Calculated properties

DD-PBE0 on HSE06 geometries gives an yttrium dopant on a hafnium site (YHf) in monoclinic HfO2 (charge +1, spin 1, about C1 symmetry, nucleus: Hf with 7 O at 2.04 to 2.18 Å, 3.82 Å from the atom with the most spin) (remark: a lower, rearranged state exists) a net spin on the atom (in its Voronoi cell) of -0.025 electrons. DD-PBE0 on HSE06 geometries gives interstitial C next to interstitial F in diamond cubic Si [Fd-3m] (charge 0, spin 1/2, about Cs symmetry, nucleus: Si with 4 Si at 2.34 to 2.36 Å, 3.32 Å from the atom with the most spin, mean of 2 alike) (remark: sensitive to the k-mesh) a net spin on the atom (in its Voronoi cell) of 0.033 electrons. r2SCAN on HSE06 geometries gives a fluorine dopant on an oxygen site (FO) in theta-Al2O3 (charge 0, spin 1/2, on the O site with 3 Al at a mean 1.79 Å, about Cs symmetry, nucleus: Al with 6 O at 1.84 to 2.01 Å, 3.23 Å from the atom with the most spin, mean of 2 alike) (remark: this charge is never the stable one) a net spin on the atom (in its Voronoi cell) of 0.006 electrons. r2SCAN on HSE06 geometries gives a carbon–carbon defect pair (C_i–C_i) in 4H-SiC (4H polytype, charge +1, spin 1/2, about Cs symmetry, nucleus: C with 2 C at 1.32 to 1.39 Å and 1 Si at 1.78 Å, part of the defect and with the most spin) a net spin on the atom (in its Voronoi cell) of 0.197 electrons. PBEsol on HSE06 geometries gives a silicon interstitial (Si_i) in zinc-blende Si0.5Ge0.5 (an ordered alloy, charge +1, spin 1/2, about C1 symmetry, nucleus: Si with 3 Ge at 2.35 to 2.49 Å and 1 Si at 2.41 Å, with the most spin) (remark: this charge is never the stable one; sensitive to the k-mesh) a net spin on the atom (in its Voronoi cell) of 0.195 electrons. DD-PBE0 on HSE06 geometries gives a carbon–germanium defect pair (CO–GeSi) in low quartz (SiO2) (charge 0, spin 1, about C1 symmetry, nucleus: Si with 3 O at 1.60 to 1.62 Å and 1 C at 1.79 Å, 1.79 Å from the atom with the most spin) a net spin on the atom (in its Voronoi cell) of 0.041 electrons. HSE06 gives a vacant silicon site (VSi) in Si2N2O [Cmc2_1] (charge +1, spin 1/2, about C1 symmetry, nucleus: Si with 1 O at 1.62 Å and 3 N at 1.71 to 1.74 Å, 3.49 Å from the atom with the most spin) (remark: the state is in doubt) a net spin on the atom (in its Voronoi cell) of 0.001 electrons, a net s spin on the atom (in its PAW sphere) of -0.001 electrons, a net p spin on the atom (in its PAW sphere) of -0.001 electrons and a net d spin on the atom (in its PAW sphere) of 0.001 electrons. PBEsol on HSE06 geometries predicts that a fluorine–fluorine defect pair (F_O–F_i) in c-In2O3 (charge +1, spin 1/2, about C1 symmetry, nucleus: F with 3 In at 2.12 to 2.28 Å and 1 F at 2.41 Å, part of the defect, 4.31 Å from the atom with the most spin) has a net spin on the atom (in its Voronoi cell) of 0.000 electrons.